Relaxed structures from a DFT study of Ti on Si's site next to interstitial N in SiC (P63mc); 4H polytype, on the quasi-cubic site of Si

They can include metastable forms, forms that only their symmetry keeps from distorting, and reference structures, such as a clean host or a free molecule. Many lattices were held, and may come from another functional. Learned potentials proposed many of the starting structures, and made any amorphous part.

A supercell with the defect (80 C, 1 N, 79 Si and 1 Ti atoms, charge +2, net moment 1 μB), relaxed in HSE06:
161
Lattice="-6.1558 10.6622 0 7.6948 -2.6655 -10.0772 -12.3116 -5.3311 0" pbc="T T T"
Si -0.026 -5.345 -10.056
Si 1.539 -2.649 -10.066
Si -4.641 2.647 -10.056
Si -7.704 2.658 -10.076
Si -1.523 2.657 -10.066
Si 3.079 5.328 -10.076
Si -4.616 -2.664 -10.039
C -3.074 -5.36 -8.205
C -6.162 -5.348 -8.187
C -7.715 -2.662 -8.188
C -1.502 -2.655 -8.209
C 1.552 -2.662 -8.189
C 4.622 -2.676 -8.203
C -9.236 0.001 -8.187
C -6.181 0.018 -8.205
C -3.051 0.028 -8.208
C 0.006 0.005 -8.19
C 3.078 -0.001 -8.187
C -10.771 2.665 -8.189
C -7.7 2.662 -8.189
C -4.621 2.664 -8.178
C -1.53 2.677 -8.189
C 1.533 2.669 -8.191
C -6.158 5.328 -8.178
C -3.073 5.332 -8.212
C 0 5.339 -8.201
C -4.607 -2.659 -8.027
Si -4.618 -6.23 -7.556
Si -6.243 -3.603 -7.562
Si -2.963 -3.616 -7.6
Si 0.028 -3.555 -7.559
Si -7.706 -0.885 -7.556
Si -1.526 -0.88 -7.566
Si 1.541 -0.887 -7.556
Si 4.604 -0.907 -7.557
Si -4.614 -0.756 -7.6
Si -9.236 1.775 -7.555
Si -6.168 1.789 -7.55
Si -3.065 1.804 -7.557
Si 0 1.781 -7.556
Si 3.055 1.774 -7.553
Si -7.69 4.425 -7.55
Si -4.613 4.444 -7.559
Si 1.535 4.444 -7.56
Si -1.533 4.452 -7.563
Si -3.07 7.104 -7.565
Si 0.004 7.108 -7.561
C -7.713 -6.251 -5.663
C -2.887 -3.651 -5.729
C -9.269 -3.556 -5.659
Ti -4.562 -2.632 -5.74
C -10.779 -0.886 -5.662
C -7.701 -0.889 -5.658
C -1.535 -0.885 -5.669
C 1.539 -0.891 -5.664
C -4.607 -0.672 -5.729
C -12.307 1.778 -5.664
C -9.236 1.776 -5.659
C -6.168 1.797 -5.658
C -3.054 1.825 -5.668
C -0.009 1.782 -5.663
C -10.774 4.44 -5.659
C -7.684 4.423 -5.658
C -4.61 4.445 -5.665
C -1.531 4.461 -5.668
C -6.105 7.106 -5.671
C -3.066 7.097 -5.672
C -6.28 -3.625 -5.647
Si -1.461 -2.665 -5.058
Si -3.04 0.069 -5.057
Si -6.181 -5.381 -5.037
Si -7.75 -2.662 -5.036
Si -12.309 0.009 -5.038
Si -9.246 0.004 -5.038
Si -6.179 0.031 -5.043
Si 0.009 0.008 -5.044
Si 3.071 -0.005 -5.042
Si -10.772 2.658 -5.037
Si -7.698 2.664 -5.038
Si -4.615 2.675 -5.043
Si -1.525 2.697 -5.04
Si 1.517 2.671 -5.037
Si -9.218 5.298 -5.043
Si -6.146 5.33 -5.044
Si -3.073 5.33 -5.039
Si -4.585 7.995 -5.046
Si -1.54 7.975 -5.039
N -4.069 -2.349 -3.667
C -9.245 -5.342 -3.152
C 0.008 0.006 -3.153
C -3.033 0.081 -3.164
C -7.693 2.667 -3.151
C -4.621 2.661 -3.152
C -9.242 5.338 -3.15
C -6.158 5.33 -3.153
C -7.603 7.996 -3.166
C -4.588 7.989 -3.156
C -10.804 -2.663 -3.143
C -7.781 -2.685 -3.146
C -12.311 0.008 -3.142
C -9.241 0.001 -3.14
C -6.155 -0.012 -3.15
C -13.86 2.635 -3.145
C -10.772 2.662 -3.141
C -1.531 2.698 -3.145
C -12.37 5.265 -3.147
C -3.081 5.324 -3.145
C -4.987 -2.88 -2.996
Si -7.731 -4.465 -2.506
Si -10.773 -4.441 -2.522
Si -12.318 -1.754 -2.504
Si -9.293 -1.773 -2.511
Si -2.816 -1.627 -2.539
Si -13.854 0.87 -2.507
Si -10.779 0.888 -2.507
Si -7.704 0.903 -2.518
Si -4.612 0.896 -2.512
Si -1.496 0.944 -2.517
Si -15.382 3.545 -2.52
Si -12.336 3.499 -2.511
Si -9.225 3.54 -2.518
Si -6.153 3.556 -2.52
Si -3.083 3.555 -2.517
Si -7.684 6.221 -2.513
Si -4.614 6.217 -2.521
Si -6.086 8.895 -2.518
Si -6.383 -1.715 -2.442
Si -10.831 5.991 -2.443
C -9.236 8.883 -0.688
C -10.773 -4.446 -0.63
C -12.314 -1.766 -0.591
C -9.243 -1.777 -0.619
C -6.182 -1.774 -0.596
C -13.846 0.879 -0.592
C -10.776 0.887 -0.595
C -7.689 0.894 -0.629
C -4.616 0.888 -0.625
C -1.531 0.893 -0.626
C -12.316 3.544 -0.619
C -15.393 3.553 -0.628
C -9.226 3.556 -0.629
C -6.153 3.556 -0.625
C -3.079 3.552 -0.62
C -13.856 6.215 -0.615
C -10.783 6.193 -0.597
C -7.694 6.221 -0.627
C -4.617 6.221 -0.625
C -6.148 8.888 -0.627
Si -10.777 -2.679 -0.008
Si -9.222 0.003 -0.011
Si -3.077 0.008 -0.011
Si -13.865 2.666 -0.008
Si -10.764 2.674 -0.01
Si -7.688 2.669 -0.002
Si -4.619 2.668 0.001
Si -1.546 2.664 0
Si -18.463 5.331 0.001
Si -6.154 5.33 -0.002
Si -3.089 5.327 -0.003
Si -10.778 7.992 -0.021
Si -7.685 7.992 -0.01
